Compound	Space group	Method	Result
C8H10FNO4	C2, monoclinic	r²SCAN+rVV10	electrons per atom (filled shells, N 2p) 3.9; band centre from the valence band top (filled shells, N 2p) -6.90 eV; electrons per atom (filled shells, F 2p) 5.3; band centre from the valence band top (filled shells, F 2p) -4.31 eV
CuPtPdTi	I-4m2, tetragonal	r²SCAN	electrons per atom (filled shells, Ti 3d) 2.8; band centre from the Fermi level (filled shells, Ti 3d) -2.61 eV; electrons per atom (filled shells, Pd 4d) 9.2; band centre from the Fermi level (filled shells, Pd 4d) -3.74 eV; electrons per atom (filled shells, Pt 5d) 9.0; band centre from the Fermi level (filled shells, Pt 5d) -3.90 eV
Cu5Pd6Ti	Cmmm, orthorhombic	r²SCAN	electrons per atom (filled shells, Ti 3d) 2.7; band centre from the Fermi level (filled shells, Ti 3d) -2.98 eV; electrons per atom (filled shells, Pd 4d) 9.4; band centre from the Fermi level (filled shells, Pd 4d) -3.15 eV; electrons per atom (filled shells, Cu 3d) 9.8; band centre from the Fermi level (filled shells, Cu 3d) -2.37 eV
ZnRu3Sc2	R-3m, rhombohedral	r²SCAN	electrons per atom (filled shells, Sc 3d) 1.8; band centre from the Fermi level (filled shells, Sc 3d) -2.01 eV; electrons per atom (filled shells, Ru 4d) 7.4; band centre from the Fermi level (filled shells, Ru 4d) -2.58 eV; electrons per atom (filled shells, Zn 3d) 9.9; band centre from the Fermi level (filled shells, Zn 3d) -7.41 eV
Bi2LiCsSe4	Cmcm, orthorhombic	r²SCAN+rVV10	electrons per atom (filled shells, Cs 5p) 6.0; band centre from the valence band top (filled shells, Cs 5p) -7.78 eV; electrons per atom (filled shells, Bi 6s) 2.0; band centre from the valence band top (filled shells, Bi 6s) -10.17 eV; electrons per atom (filled shells, Bi 6p) 2.3; electrons per atom (filled shells, Se 4p) 4.8
CuZrSc2O	P4/mmm, tetragonal	r²SCAN	electrons per atom (filled shells, Sc 3d) 1.9; band centre from the Fermi level (filled shells, Sc 3d) -1.72 eV; electrons per atom (filled shells, Zr 4d) 3.1; band centre from the Fermi level (filled shells, Zr 4d) -1.66 eV; electrons per atom (filled shells, Cu 3d) 9.6; band centre from the Fermi level (filled shells, Cu 3d) -2.84 eV
Zr2ON2	Cc, monoclinic	r²SCAN	electrons per atom (filled shells, Zr 4d) 1.9; band centre from the valence band top (filled shells, Zr 4d) -3.01 eV; electrons per atom (filled shells, O 2p) 4.9; band centre from the valence band top (filled shells, O 2p) -3.65 eV; electrons per atom (filled shells, N 2p) 4.2; band centre from the valence band top (filled shells, N 2p) -1.90 eV
Ba2MgNiIn6	R-3m	r²SCAN	electrons per atom (filled shells, Ba 5p) 6.0; band centre from the Fermi level (filled shells, Ba 5p) -14.31 eV; electrons per atom (filled shells, Ni 3d) 9.0; band centre from the Fermi level (filled shells, Ni 3d) -1.88 eV; electrons per atom (filled shells, In 5s) 1.3; band centre from the Fermi level (filled shells, In 5s) -5.37 eV
BiPt2Pd4	C2/m, monoclinic	r²SCAN	electrons per atom (filled shells, Pd 4d) 9.3; band centre from the Fermi level (filled shells, Pd 4d) -2.70 eV; electrons per atom (filled shells, Pt 5d) 9.0; band centre from the Fermi level (filled shells, Pt 5d) -2.90 eV; electrons per atom (filled shells, Bi 6s) 1.7; band centre from the Fermi level (filled shells, Bi 6s) -11.61 eV
Ta6CrRu3	P21/m	r²SCAN	electrons per atom (filled shells, Ta 5d) 3.9; band centre from the Fermi level (filled shells, Ta 5d) -2.76 eV; electrons per atom (filled shells, Cr 3d) 5.2; band centre from the Fermi level (filled shells, Cr 3d) -1.67 eV; electrons per atom (filled shells, Ru 4d) 7.3; band centre from the Fermi level (filled shells, Ru 4d) -3.37 eV
SnZrSrRaO6	F-43m, cubic	r²SCAN	electrons per atom (filled shells, O 2p) 5.1; band centre from the valence band top (filled shells, O 2p) -1.70 eV
GeAs4Se7	P-3m1, trigonal	r²SCAN+rVV10	electrons per atom (filled shells, Ge 4s) 1.8; band centre from the valence band top (filled shells, Ge 4s) -6.91 eV; electrons per atom (filled shells, Ge 4p) 2.0; electrons per atom (filled shells, As 4s) 1.9; band centre from the valence band top (filled shells, As 4s) -10.50 eV; electrons per atom (filled shells, As 4p) 2.7
BaOHI	Pnma, orthorhombic	r²SCAN+rVV10	electrons per atom (filled shells, Ba 5p) 5.9; band centre from the valence band top (filled shells, Ba 5p) -10.76 eV; electrons per atom (filled shells, O 2p) 5.3; band centre from the valence band top (filled shells, O 2p) -2.07 eV; electrons per atom (filled shells, H 1s) 0.3; band centre from the valence band top (filled shells, H 1s) -4.74 eV
Ba2MgAu	Amm2	r²SCAN	electrons per atom (filled shells, Ba 5p) 6.0; band centre from the Fermi level (filled shells, Ba 5p) -14.49 eV; electrons per atom (filled shells, Au 5d) 9.9; band centre from the Fermi level (filled shells, Au 5d) -4.56 eV
Al2Cu	I4_1/amd, tetragonal	r²SCAN	electrons per atom (filled shells, Cu 3d) 9.7; band centre from the Fermi level (filled shells, Cu 3d) -4.11 eV; electrons per atom (filled shells, Al 3p) 2.3; band centre from the Fermi level (filled shells, Al 3p) -4.07 eV
RhNb4Ti4	I4/mmm, tetragonal	r²SCAN	electrons per atom (filled shells, Ti 3d) 2.8; band centre from the Fermi level (filled shells, Ti 3d) -1.37 eV; electrons per atom (filled shells, Nb 4d) 4.4; band centre from the Fermi level (filled shells, Nb 4d) -1.65 eV; electrons per atom (filled shells, Rh 4d) 8.3; band centre from the Fermi level (filled shells, Rh 4d) -3.14 eV
AgLi3Cl4	Pmn2_1, orthorhombic	r²SCAN	electrons per atom (filled shells, Ag 4d) 9.9; band centre from the valence band top (filled shells, Ag 4d) -1.16 eV; electrons per atom (filled shells, Cl 3p) 5.7; band centre from the valence band top (filled shells, Cl 3p) -2.19 eV
Ti2Mn3Co3O16	Cm, monoclinic	r²SCAN+U	electrons per atom (filled shells, O 2p) 4.8; band centre from the valence band top (filled shells, O 2p) -2.77 eV
cobalt bloom (Co3(AsO4)2·8H2O)	-	r²SCAN+U+rVV10	electrons per atom (filled shells, As 4p) 1.2; band centre from the valence band top (filled shells, As 4p) -5.52 eV; electrons per atom (filled shells, O 2p) 5.0; band centre from the valence band top (filled shells, O 2p) -4.17 eV
ZnPt3Fe2	P4/mmm, tetragonal	r²SCAN	electrons per atom (filled shells, Fe 3d) 6.5; band centre from the Fermi level (filled shells, Fe 3d) -3.42 eV; electrons per atom (filled shells, Pt 5d) 9.1; band centre from the Fermi level (filled shells, Pt 5d) -3.69 eV; electrons per atom (filled shells, Zn 3d) 10; band centre from the Fermi level (filled shells, Zn 3d) -7.47 eV
C4H14I6N2Pb	P2_1/c, monoclinic	r²SCAN+rVV10	electrons per atom (filled shells, N 2p) 3.7; band centre from the valence band top (filled shells, N 2p) -8.65 eV; electrons per atom (filled shells, H 1s) 0.6; band centre from the valence band top (filled shells, H 1s) -6.79 eV; electrons per atom (filled shells, Pb 6s) 2.0; band centre from the valence band top (filled shells, Pb 6s) -6.99 eV
Al4PtGd2Ge2	I4/mmm, tetragonal	r²SCAN	electrons per atom (filled shells, Gd 5d) 2.4; band centre from the Fermi level (filled shells, Gd 5d) -2.65 eV; electrons per atom (filled shells, Gd 4f) 7.0; band centre from the Fermi level (filled shells, Gd 4f) -5.57 eV; electrons per atom (filled shells, Pt 5d) 9.0; band centre from the Fermi level (filled shells, Pt 5d) -5.47 eV
CuRh	P4/nmm, tetragonal	r²SCAN	electrons per atom (filled shells, Rh 4d) 8.3; band centre from the Fermi level (filled shells, Rh 4d) -2.97 eV; electrons per atom (filled shells, Cu 3d) 9.7; band centre from the Fermi level (filled shells, Cu 3d) -2.73 eV
Sn13Ir4Sr3	Pm-3n, cubic	r²SCAN	electrons per atom (filled shells, Ir 5d) 8.2; band centre from the Fermi level (filled shells, Ir 5d) -2.90 eV; electrons per atom (filled shells, Sn 5s) 1.6; band centre from the Fermi level (filled shells, Sn 5s) -7.30 eV; electrons per atom (filled shells, Sn 5p) 2.6; band centre from the Fermi level (filled shells, Sn 5p) -3.15 eV
Sn2BaO3	Imma, orthorhombic	r²SCAN	electrons per atom (filled shells, O 2p) 5.1; band centre from the valence band top (filled shells, O 2p) -3.60 eV
BiSn2Ca	P4/mmm, tetragonal	r²SCAN+rVV10	electrons per atom (filled shells, Bi 6p) 3.5; band centre from the Fermi level (filled shells, Bi 6p) -2.82 eV
Ta2AgF12	P-1, triclinic	r²SCAN+rVV10	electrons per atom (filled shells, Ag 4d) 9.2; band centre from the valence band top (filled shells, Ag 4d) -1.95 eV; electrons per atom (filled shells, Ta 5d) 2.0; band centre from the valence band top (filled shells, Ta 5d) -4.27 eV; electrons per atom (filled shells, F 2p) 5.5; band centre from the valence band top (filled shells, F 2p) -2.90 eV
Cr2AlKO8	P-3m1, trigonal	r²SCAN	electrons per atom (filled shells, K 3p) 6.0; band centre from the valence band top (filled shells, K 3p) -11.00 eV; electrons per atom (filled shells, Al 3p) 0.6; band centre from the valence band top (filled shells, Al 3p) -4.76 eV; electrons per atom (filled shells, Cr 3d) 3.9; band centre from the valence band top (filled shells, Cr 3d) -3.99 eV
Ce3Ba2S8	C2/m, monoclinic	r²SCAN+rVV10	electrons per atom (filled shells, Ba 5p) 6.0; band centre from the valence band top (filled shells, Ba 5p) -11.64 eV; electrons per atom (filled shells, Ce 5d) 2.1; electrons per atom (filled shells, Ce 4f) 1.0; band centre from the valence band top (filled shells, Ce 4f) -0.57 eV; electrons per atom (filled shells, S 3p) 4.7
Pt3P2S8	P-3m1	r²SCAN+rVV10	electrons per atom (filled shells, Pt 5d) 8.7; band centre from the valence band top (filled shells, Pt 5d) -2.32 eV; electrons per atom (filled shells, P 3p) 2.8; electrons per atom (filled shells, S 3p) 4.4; band centre from the valence band top (filled shells, S 3p) -3.47 eV
Sc4As3S	Cmmm, orthorhombic	r²SCAN	electrons per atom (filled shells, Sc 3d) 1.8; band centre from the Fermi level (filled shells, Sc 3d) -3.23 eV; electrons per atom (filled shells, As 4s) 1.6; band centre from the Fermi level (filled shells, As 4s) -11.36 eV; electrons per atom (filled shells, As 4p) 4.1; band centre from the Fermi level (filled shells, As 4p) -3.23 eV
VKTeO5	P2_1/c, monoclinic	r²SCAN	electrons per atom (filled shells, K 3p) 6.0; band centre from the valence band top (filled shells, K 3p) -10.83 eV; electrons per atom (filled shells, V 3d) 3.0; band centre from the valence band top (filled shells, V 3d) -2.88 eV; electrons per atom (filled shells, Te 5s) 1.4; band centre from the valence band top (filled shells, Te 5s) -7.91 eV